Calculated properties

Q: What does r²SCAN give for the (110) surface of Tb5TlZn4 in P4/mmm (remark: on (110), N next to Tb, H to Tb and Zn)?
A: The barrier to splitting adsorbed NH3 in r2SCAN is 0.94 eV, the energy of NH3's fragments side by side in r2SCAN is -1.88 eV and the transition-state energy for splitting NH3 in r2SCAN is -0.126 eV.

Task: estimate the r²SCAN result for the (31-2) surface of N5Y4Zr in C2/m (remark: on (31−2), N next to Y, H to N and Y).
Answer: barrier to splitting adsorbed NH3 in r2SCAN 0.38 eV and transition-state energy for splitting NH3 in r2SCAN -0.288 eV